Calculated properties

Task: estimate the r2SCAN result for a (010)-oriented LiLa2ReO6 surface (P21/c) (8.5 Å thick).
Answer: conduction band minimum below the vacuum level 4.2 eV

Q: What does PBEsol give for SrMgAg (P4/nmm)?
A: The frequency of the lowest Γ-point optical mode (negative values denote imaginary frequencies) is 69.70 cm^-1.

Task: estimate the LDA result for La4RuCu3 (Pmm2) (remark: doubtful: it includes the strain energy of another functional's geometry).
Answer: ΔEf -0.1 eV atom⁻¹

Q: What does HISS give for a (101)-oriented BaAl2Te4 surface (P4/nbm) (7.8 Å thick)?
A: The conduction band minimum below the vacuum level is 3.1 eV.

Q: What does HSE06 give for the (110) surface of MgVRu2 (P4/mmm) (4.2 Å film)?
A: The density of states within about 0.2 eV of the Fermi energy is 0.614 states/eV per atom.

Q: What does MACE-MPA-0 (machine-learned potential) give for LaSmRh4Si4 (Cmmm)?
A: The Debye temperature from elastic constants is 370.9 K.

Task: estimate the mBEEF result for a (100)-oriented AuSnBi2 surface (Pmmn) (5.9 Å thick).
Answer: WF 4.5 eV

Q: What does HSE06 give for Cs2As3 (Fmmm)?
A: The computed max. energy gap near EF is 0.955 eV and the computed gap between the highest occupied and lowest unoccupied levels is 0.955 eV.

Q: What does PBEsol give for LaRhBN (P4/nmm)?
A: The density of states within about 0.2 eV of the Fermi energy is 0.225 states/eV per atom, the arithmetic mean of the Voigt and Reuss shear moduli is 74.02 GPa, the Hill Young's modulus EH is 195.4 GPa, the elastic constant C11 is 245.6 GPa, the elastic constant C12 is 148.3 GPa and the elastic constant C13 is 131.5 GPa.

Q: What does SevenNet-l3i5 (machine-learned potential) give for CaNi2In2 (I4/mmm)?
A: The volume per atom is 20 Å3/atom.

Q: What does LDA give for Ge_Al (next to 1 As and 3 P) in Ga5Al2P4As3 (R3m) (site fraction 1/6) (remark: doubtful)?
A: The total spin moment ms of the cell is 0.162 μ_B and the maximum local spin moment is 0.024 μ_B.

Q: What does SevenNet-l3i5 (machine-learned potential) give for neutral Mg_Ca in CaMgIn (P31m) (27-atom host supercell, chemical potentials taken from the elemental phases) (remark: doubtful: it relaxed to a cell whose proportions differ from the given one's by over 8%)?
A: The E_form is 0.9 eV.

Task: estimate the r2SCAN result for neutral V_O (next to 2 Ti and 1 W) in HfWTi2O8 (Cmmm) (24-atom host supercell, chemical potentials taken from the elemental phases).
Answer: E_form 5.7 eV

Q: What does HSE06 give for a (010)-oriented La3Pt2Ge4 surface (C2/m) (8.7 Å thick)?
A: The WF is 3.7 eV.

Q: What does rVV10 give for a nanosheet of NiBi2F8 (C2/m) (2-layer stack) (remark: not the ground state; doubtful: this method may have relaxed the cell to another structure than the given one)?
A: The conduction band minimum below the vacuum level is 6.3 eV.

Q: What does PBEsol give for the (110) surface of SrY3In2 (Pmc21) (14.0 Å film)?
A: The density of states within about 0.2 eV of the Fermi energy is 0.996 states/eV per atom.